Calculated properties

When IrZnGa2 (Cmcm) is calculated with r2SCAN, the interband imaginary permittivity ε″ at 0.5 eV is 19, the interband imaginary permittivity ε″ at 0.75 eV is 25, the interband imaginary permittivity ε″ at 1 eV is 21, the interband imaginary permittivity ε″ at 1.25 eV is 20, the interband imaginary permittivity ε″ at 1.5 eV is 21 and the interband imaginary permittivity ε″ at 2 eV is 16.
We ran r2SCAN on tetragonal Hf₂InSb₃ (P4̄m2) and found that its interband imaginary permittivity ε″ at 0.5 eV is 36, its interband imaginary permittivity ε″ at 0.75 eV is 29, its interband imaginary permittivity ε″ at 1 eV is 22, its interband imaginary permittivity ε″ at 1.25 eV is 16, its interband imaginary permittivity ε″ at 1.5 eV is 13 and its interband imaginary permittivity ε″ at 2 eV is 13.
We ran r2SCAN on Zr3RhN (Cmcm) and found that its interband imaginary permittivity ε″ at 0.5 eV is 58, its interband imaginary permittivity ε″ at 0.75 eV is 42, its interband imaginary permittivity ε″ at 1 eV is 33, its interband imaginary permittivity ε″ at 1.25 eV is 33, its interband imaginary permittivity ε″ at 1.5 eV is 28 and its interband imaginary permittivity ε″ at 2 eV is 18.
We ran r2SCAN on Ca2Au2AsP (P-6m2) and found that its interband imaginary permittivity ε″ at 3 eV is 14 and its interband imaginary permittivity ε″ at 5 eV is 7.2.
We ran r2SCAN on TiPd12Al3 (P4/mmm) and found that its interband imaginary permittivity ε″ at 3 eV is 16 and its interband imaginary permittivity ε″ at 5 eV is 5.4.
We ran r2SCAN on orthorhombic Hf₃AsN (Cmcm) and found that its interband imaginary permittivity ε″ at 0.5 eV is 42, its interband imaginary permittivity ε″ at 0.75 eV is 40, its interband imaginary permittivity ε″ at 1 eV is 37, its interband imaginary permittivity ε″ at 1.25 eV is 31, its interband imaginary permittivity ε″ at 1.5 eV is 28 and its interband imaginary permittivity ε″ at 2 eV is 19.
We ran r2SCAN on tetragonal SrCu₂P₂ (P4/nmm) and found that its interband imaginary permittivity ε″ at 0.5 eV is 42, its interband imaginary permittivity ε″ at 0.75 eV is 23, its interband imaginary permittivity ε″ at 1 eV is 15, its interband imaginary permittivity ε″ at 1.25 eV is 6.4, its interband imaginary permittivity ε″ at 1.5 eV is 4.8 and its interband imaginary permittivity ε″ at 2 eV is 3.8.
When tetragonal Sc₄ZrIn₃ (I4/mmm) is calculated with r2SCAN, the interband imaginary permittivity ε″ at 0.5 eV is 76, the interband imaginary permittivity ε″ at 0.75 eV is 47, the interband imaginary permittivity ε″ at 1 eV is 40, the interband imaginary permittivity ε″ at 1.25 eV is 29, the interband imaginary permittivity ε″ at 1.5 eV is 20 and the interband imaginary permittivity ε″ at 2 eV is 19.
When Ir2Ga5 (C2/c) is calculated with r2SCAN, the interband imaginary permittivity ε″ at 0.5 eV is 10, the interband imaginary permittivity ε″ at 0.75 eV is 14, the interband imaginary permittivity ε″ at 1 eV is 21, the interband imaginary permittivity ε″ at 1.25 eV is 20, the interband imaginary permittivity ε″ at 1.5 eV is 22 and the interband imaginary permittivity ε″ at 2 eV is 23.
We ran r2SCAN on tetragonal La₆InGa (P4/mmm) and found that its interband imaginary permittivity ε″ at 3 eV is 8.8 and its interband imaginary permittivity ε″ at 5 eV is 6.9.
When PtTeCl (P42/mmc) is calculated with r²SCAN+rVV10, the interband imaginary permittivity ε″ at 3 eV is 7.6 and the interband imaginary permittivity ε″ at 5 eV is 4.8.
We ran r2SCAN on Zr2C (P42/mnm) and found that its interband imaginary permittivity ε″ at 0.5 eV is 29, its interband imaginary permittivity ε″ at 0.75 eV is 23, its interband imaginary permittivity ε″ at 1 eV is 18, its interband imaginary permittivity ε″ at 1.25 eV is 19, its interband imaginary permittivity ε″ at 1.5 eV is 13 and its interband imaginary permittivity ε″ at 2 eV is 11.